[DFT-r2SCAN] Cu6MnTiSb6F42 (R-3): mass density = 4.08 g/cm3, decomposition energy (negative if stable) = 59 meV per atom, cohesive energy per atom = 3.84 eV/atom
[DFT-PBEsol] Ti9Pt7N2 (Pm-3m): mass density = 11.99 g/cm3, DOS(EF) = 0.86 per eV per atom
[DFT-r2SCAN] Na2CN2 (C2/m): mass density = 2.24 g/cm3, decomposition energy (negative if stable) = -161 meV per atom, cohesive energy per atom = 4.45 eV/atom
[r²SCAN+rVV10] BaLa2GeSe2 (Pmma): mass density = 5.67 g/cm3, decomposition energy (negative if stable) = 46 meV per atom, cohesive energy per atom = 5.23 eV/atom, DOS(EF) = 0.10 per eV per atom
[r²SCAN+rVV10] Li3GeTeSe2 (P2_1/c): mass density = 3.88 g/cm3, decomposition energy (negative if stable) = 54 meV per atom, cohesive energy per atom = 3.32 eV/atom
[r²SCAN+rVV10] GeSb3Te6 (P2_1/m): mass density = 6.10 g/cm3, decomposition energy (negative if stable) = 65 meV per atom, cohesive energy per atom = 2.80 eV/atom, DOS(EF) = 0.34 per eV per atom
[DFT-r2SCAN] Ga36AsN35 (P3m1): mass density = 6.11 g/cm3, decomposition energy (negative if stable) = 41 meV per atom, cohesive energy per atom = 4.39 eV/atom
[DFT-r2SCAN] CoVO4 (Cmcm): mass density = 4.55 g/cm3, decomposition energy (negative if stable) = 23 meV per atom, cohesive energy per atom = 5.44 eV/atom
[DFT-r2SCAN] Sc2Nb2Al3 (P6/mmm): mass density = 4.66 g/cm3, cohesive energy per atom = 4.97 eV/atom, DOS(EF) = 0.545 per eV per atom
[r²SCAN+rVV10] arsenic(III) sulfide (I2_13): mass density = 1.96 g/cm3, decomposition energy (negative if stable) = 126 meV per atom, cohesive energy per atom = 3.12 eV/atom [experimental value: As2S3 (phase not stated): density = 3.4 g/cm³ (298 K), cohesive energy = 3.32 eV per atom (heats of formation)]
[DFT-r2SCAN] GaBAs2 (Pna2_1): mass density = 5.40 g/cm3, decomposition energy (negative if stable) = 115 meV per atom, cohesive energy per atom = 3.87 eV/atom
[DFT-r2SCAN] half-Heusler ZrCoBi: mass density = 10.10 g/cm3, decomposition energy (negative if stable) = -89 meV per atom, cohesive energy per atom = 4.63 eV/atom